Simulation summary

[HSE06 hybrid DFT] Mg₂Rh₅CoB₂ (space group P4/mbm), neutral Mg vacancy, calculated in a cell of 40 atoms (remark: doubtful: the cells may be in different spin or electronic states, so their differences needn't come from the stated change): near-E_F spin polarization = -1.52 %, net spin magnetisation per cell = 11.18 μB
[DFT (PBEsol)] Pt₃Ni₅(110) slab (space group P4/mmm), slab thickness = 3.8 Å: near-E_F spin polarization = -61.29 %, maximum local spin moment = 0.822 μB
[HISS] FeZn₂(001) slab (space group Cmcm), slab thickness = 10.5 Å (remark: doubtful): near-E_F spin polarization = -17.55 %
[vdW-DF-C09] Mg₂TiAu₃(110) slab (space group P4/mmm), slab thickness = 8.9 Å (remark: doubtful): near-E_F spin polarization = 5.46 %
[r2SCAN meta-GGA] Li₂OsCl₆ (space group R3̄): near-E_F spin polarization = -99.37 %, maximum local spin moment = 1.310 μB
[DFT (PBEsol)] Pt₂Sn₃ (space group P6₃/mmc), substitutional Fe impurity at the Pt site, doped with 8.33% iron: near-E_F spin polarization = -14.54 %, net spin magnetisation per cell = 1.579 μB, maximum local spin moment = 1.658 μB
[r2SCAN meta-GGA] MnFePd₂Ni₄ (space group P4/mmm), (001) biaxial strain, ε_∥ = +0.5% (remark: doubtful: the average over energy may be far from the value at the Fermi level itself, and can even change the other way): near-E_F spin polarization = -44.76 %
[HSE06 hybrid DFT] Ni2GaGeO6 (space group R3), Fe substituting for Ga, 1 in 4: near-E_F spin polarization = 100 %, net spin magnetisation per cell = 17 μB